Calculated properties

When the (01-15) surface of Ta3C2 in R-3m is calculated with DFT (r2SCAN), the specific surface energy is 2.21 J/m2. When PtSbI in P2_1/m, No. 11 is calculated with r²SCAN+rVV10, the total magnetic moment per atom is 0.00 μB per atom.